DFT results

Crystal & Case & Method & Result \\
\hline
ligand redistribution B(CH$_{3}$)$_{3}$(g) + Zn(C$_{2}$H$_{5}$)$_{2}$(g) → B(CH$_{2}$CH$_{3}$)(CH$_{3}$)$_{2}$(g) + Zn(C$_{2}$H$_{5}$)(CH$_{3}$)(g) & - & ωB97X-D3(BJ) & B-C distance (reacting bond in the first reactant) 1.58 Å; B-C Mayer bond order (reacting bond in the first reactant) 1.19; Hirshfeld charge on the B in the first reactant 0.20 e; Zn-C distance (reacting bond in the second reactant) 1.96 Å; Zn-C Mayer bond order (reacting bond in the second reactant) 0.97; Hirshfeld charge on the Zn in the second reactant 0.48 e \\
gaseous BMe(OMe)⁺ & singlet, cation of: methoxo(methyl)boron & ωB97X-D3(BJ) & B-C distance (center to ligand) 1.508 Å; B-O distance 1.222 Å; C-B-O angle 180 degrees \\
gaseous BMe3(NMe3) & name: trimethyl(trimethylamine)boron & ωB97X-D3(BJ) & B-C distance (center to ligand) 1.627 Å; B-N distance 1.740 Å; C-B-C angle 112 degrees; C-B-N angle 107 degrees \\
gaseous BMeF⁻ & singlet, anion of: fluoro(methyl)boron & ωB97X-D3(BJ) & B-C distance 1.621 Å; B-F distance 1.393 Å; C-B-F angle 106 degrees \\
an intermediate of the gas-phase ligand exchange Ta(CH3)3Cl2 + BH3 → TaH(CH3)2Cl2 + BH2CH3 & singlet, with both the old and the new bonds & ωB97X-D3(BJ) & B-C distance (bond that the reaction forms) 1.65 Å; B-C Mayer bond order (bond that the reaction forms) 0.88 \\
gaseous B(CH2Ph)Cl2 & name: (benzyl)dichloroborane & ωB97X-D3(BJ) & B-C distance (center to ligand) 1.567 Å; B-Cl distance (center to ligand) 1.751 Å; C-B-Cl angle 121 degrees; Cl-B-Cl angle 118 degrees \\
homogeneous gas reaction B(CH$_{3}$)$_{3}$ + SiH$_{2}$ → CH$_{3}$B(CH$_{3}$)SiH$_{2}$CH$_{3}$ (bond insertion) & - & ωB97X-D3(BJ) & B-C distance (broken bond, in the product) 3.28 Å; B-C Mayer bond order (broken bond, in the product) 0.00; B-Si distance (new bond in the product) 2.03 Å; B-Si Mayer bond order (new bond in the product) 0.97; Si-C distance (new bond in the product) 1.88 Å; Si-C Mayer bond order (new bond in the product) 1.11 \\
gaseous BMe2(SMe) & name: (methanethiolato)dimethylborane & ωB97X-D3(BJ) & B-C distance (center to ligand) 1.574 Å; B-S distance 1.788 Å; C-B-C angle 122 degrees; smallest C-B-S angle 116 degrees; largest C-B-S angle 122 degrees \\